First-principles data

Task: estimate the rev-vdW-DF2 on r²SCAN+rVV10 geometries result for one lead atom on an unsupported 1T-PtS₂ monolayer with two sulfur vacancies, one on each side, at the closest possible distance (remark: the same calculation in r2SCAN+rVV10 missed its lab check; the empty opening is metastable).
Answer: energy at the most stable site relative to an adatom on the pristine sheet -2.12 eV and transition-state energy for passing through the sheet, relative to an adatom on the pristine sheet 0.02 eV

Task: estimate the HSE06-D3(BJ) on r²SCAN+rVV10 geometries result for a single chlorine atom on a suspended graphene membrane with one six-membered ring removed and the 6 pore-rim atoms replaced by nitrogen (remark: barely checked against measurements).
Answer: energy relative to an adatom on the pristine sheet, at its deepest site 0.24 eV